Compound, Symmetry, Case, Method, Smallest principal hole effective mass (HSE06) [m0], HSE06-calculated hole mass m_h along the highest-mass direction [m0], Assured hole density-of-states effective mass (HSE06) [m0], Valence-band N_v*K* at the HSE06 level, Assured hole Fermi surface complexity factor (HSE06), Smallest HSE06-calculated vertical energy distance from the hole band to the next band near the VB edge [eV]
GaAlP2, Pna21, carriers: holes, HSE06 hybrid DFT, 0.66, 1.06, 0.75, 0.9, 0.9, 0.04
CaPbS2, Fd-3m, carriers: holes, HSE06 hybrid DFT, 0.61, 0.61, 1.42, 3.5, 3.5, 0.62